BEEF-vdW run on YFe4Ge2, (100) film, about 7 Å thick, with Pb for the outermost Ge finished: net magnetic moment μ = 0.85 μB per atom
PBEsol run on Hf2CrN3(001) [I4/mmm, no. 139], 19.7-Å-thick slab finished: net magnetic moment μ = 0.41 μB per atom
PBEsol run on FePt5 [P4/mmm], (101) surface, 8.0 Å film finished: net magnetic moment μ = 0.62 μB per atom
LDA run on MnCoSe2 [P-4m2, no. 115], two-dimensional (2D) nanosheet, 4-layer-thick film (remark: doubtful) finished: net magnetic moment μ = 0.25 μB per atom
PBEsol run on potassium hexafluorouranate(IV) (K2UF6) [P-62m, no. 189], (10-10)-oriented surface, 22.7-Å-thick slab finished: net magnetic moment μ = 0.22 μB per atom
PBEsol run on cerium tribromide (CeBr3) [P63/m, no. 176], (10-10)-oriented surface, 13.8-Å-thick slab finished: net magnetic moment μ = 0.25 μB per atom
HSE06 run on Mn3Co3Si2 [R3m] finished: net magnetic moment μ = 1.75 μB per atom
BEEF-vdW run on Fe3Co2(001) [I4/mmm, no. 139], 14.1-Å-thick slab finished: net magnetic moment μ = 2.34 μB per atom
r2SCAN+SOC run on SrCo2Ga2(100) [I4/mmm, no. 139], 4.1-Å-thick slab finished: net magnetic moment μ = 0.65 μB per atom
PBEsol run on Co2Al(100) [Cmmm, no. 65], 4.0-Å-thick slab finished: net magnetic moment μ = 0.79 μB per atom
r2SCAN run on Mn3Al5 [P4/mmm] finished: net magnetic moment μ = 0.88 μB per atom
PBEsol run on Fe3Al5(110) [P4/mmm, no. 123], 10.4-Å-thick slab finished: net magnetic moment μ = 0.28 μB per atom